Computed values

Crystal & Space group & Functional & Formation energy [eV per atom] \\
\hline
PbZn$_{5}$ & R32, rhombohedral & DFT-PBEsol & 0.17 \\